Calculated properties

crystal; symmetry; system; functional; result
cubic perovskite CsSnBr₃; -; -; PBEsol; volume 38.7 Å³ per atom
ordered Sn₀.₅Ge₀.₂₅Si₀.₂₅; Pmm2; ε_biax = +1% in the (001) plane, all other strains zero; PBEsol; density of states within about 0.2 eV of the Fermi level 0.060 states/eV per atom